Simulation summary

AMSET without the carriers' screening of phonons (r2SCAN's bands fitted to HSE06's, with spin-orbit coupling) predicts that orthorhombic BiCa2F (Cmcm) (temperature: 900, bands: hse06, carriers: electrons, doping: 19) has an AMSET-calculated electron mobility μe at 900 K of 20 cm² V⁻¹ s⁻¹, an electron drift mobility along the second-best axis at T = 900 K from AMSET of 18 cm² V⁻¹ s⁻¹, a relative contribution of polar optical phonons to electron scattering in the pure crystal at 900 K of 98 %, a 1/τ_POP (electrons, pure crystal, 900 K) of 260.4 per ps, a μe (n = 10¹⁹ cm⁻³, 900 K, AMSET) of 18 cm² V⁻¹ s⁻¹ and an electrical conductivity at an electron concentration of 10¹⁹ cm⁻³ and 900 K (AMSET) of 29 S/cm.
AMSET without the carriers' screening of phonons (r2SCAN's bands fitted to HSE06's, with spin-orbit coupling) predicts that melilite-type Ba2Ge2O7Zn has an AMSET-calculated electron mobility μe at 900 K of 6 cm² V⁻¹ s⁻¹, a maximum n-type power factor at 900 K (AMSET) of 2.0 μW/(cm K²), a Seebeck coefficient calculated with AMSET at 900 K and an electron concentration of 10¹⁹ cm⁻³ of -315 uV/K, a peak dimensionless figure of merit for electron carriers at 900 K with an assumed phonon thermal conductivity κph of 0.15, an electron drift mobility along the second-best axis at T = 900 K from AMSET of 7 cm² V⁻¹ s⁻¹ and a 1/τ_POP (electrons, pure crystal, 900 K) of 647.6 per ps.
AMSET without the carriers' screening of phonons (r2SCAN's bands fitted to HSE06's, with spin-orbit coupling) gives trigonal AlO6SbTh (P312) an AMSET-calculated electron mobility μe at 900 K of 4 cm² V⁻¹ s⁻¹, a maximum n-type power factor at 900 K (AMSET) of 1.5 μW/(cm K²), a Seebeck coefficient calculated with AMSET at 900 K and an electron concentration of 10¹⁹ cm⁻³ of -339 uV/K, a peak dimensionless figure of merit for electron carriers at 900 K with an assumed phonon thermal conductivity κph of 0.12, an electron drift mobility along the second-best axis at T = 900 K from AMSET of 4 cm² V⁻¹ s⁻¹ and a 1/τ_POP (electrons, pure crystal, 900 K) of 602.6 per ps.
AMSET without the carriers' screening of phonons (r2SCAN's bands fitted to HSE06's, with spin-orbit coupling) predicts that orthorhombic BaCuTe3Y (Cmcm) has an AMSET-calculated electron mobility μe at 900 K of 12 cm² V⁻¹ s⁻¹, a maximum n-type power factor at 900 K (AMSET) of 5.7 μW/(cm K²), a Seebeck coefficient calculated with AMSET at 900 K and an electron concentration of 10¹⁹ cm⁻³ of -360 uV/K, a peak dimensionless figure of merit for electron carriers at 900 K with an assumed phonon thermal conductivity κph of 0.38, an electron drift mobility along the second-best axis at T = 900 K from AMSET of 8 cm² V⁻¹ s⁻¹ and a 1/τ_POP (electrons, pure crystal, 900 K) of 298.8 per ps.
AMSET without the carriers' screening of phonons (r2SCAN's bands fitted to HSE06's, with spin-orbit coupling) gives pyrite-type MgSe2 (Pa-3) an AMSET-calculated electron mobility μe at 900 K of 6 cm² V⁻¹ s⁻¹, a maximum n-type power factor at 900 K (AMSET) of 15.6 μW/(cm K²), a Seebeck coefficient calculated with AMSET at 900 K and an electron concentration of 10¹⁹ cm⁻³ of -544 uV/K, a peak dimensionless figure of merit for electron carriers at 900 K with an assumed phonon thermal conductivity κph of 1.00, an electron drift mobility along the second-best axis at T = 900 K from AMSET of 6 cm² V⁻¹ s⁻¹ and a 1/τ_POP (electrons, pure crystal, 900 K) of 293.6 per ps.
AMSET without the carriers' screening of phonons (r2SCAN's bands fitted to HSE06's, with spin-orbit coupling) gives rhombohedral In6O12W (R-3) an AMSET-calculated electron mobility μe at 900 K of 14 cm² V⁻¹ s⁻¹, a maximum n-type power factor at 900 K (AMSET) of 2.0 μW/(cm K²), a Seebeck coefficient calculated with AMSET at 900 K and an electron concentration of 10¹⁹ cm⁻³ of -261 uV/K, a peak dimensionless figure of merit for electron carriers at 900 K with an assumed phonon thermal conductivity κph of 0.16, an electron drift mobility along the second-best axis at T = 900 K from AMSET of 14 cm² V⁻¹ s⁻¹ and a 1/τ_POP (electrons, pure crystal, 900 K) of 391.5 per ps.
AMSET without the carriers' screening of phonons (r2SCAN's bands fitted to HSE06's, with spin-orbit coupling) gives orthorhombic BaP2SrZn (Cmc21) an AMSET-calculated electron mobility μe at 900 K of 17 cm² V⁻¹ s⁻¹, a maximum n-type power factor at 900 K (AMSET) of 7.8 μW/(cm K²), a Seebeck coefficient calculated with AMSET at 900 K and an electron concentration of 10¹⁹ cm⁻³ of -355 uV/K, a peak dimensionless figure of merit for electron carriers at 900 K with an assumed phonon thermal conductivity κph of 0.48, an electron drift mobility along the second-best axis at T = 900 K from AMSET of 9 cm² V⁻¹ s⁻¹ and a 1/τ_POP (electrons, pure crystal, 900 K) of 228.8 per ps.
AMSET without the carriers' screening of phonons (r2SCAN's bands fitted to HSE06's, with spin-orbit coupling) gives rhombohedral In6MoO12 (R-3) an AMSET-calculated electron mobility μe at 900 K of 0.0 cm² V⁻¹ s⁻¹, a maximum n-type power factor at 900 K (AMSET) of 0.9 μW/(cm K²), a Seebeck coefficient calculated with AMSET at 900 K and an electron concentration of 10¹⁹ cm⁻³ of -586 uV/K, a peak dimensionless figure of merit for electron carriers at 900 K with an assumed phonon thermal conductivity κph of 0.08, an electron drift mobility along the second-best axis at T = 900 K from AMSET of 0.0 cm² V⁻¹ s⁻¹ and a 1/τ_POP (electrons, pure crystal, 900 K) of 1280.0 per ps.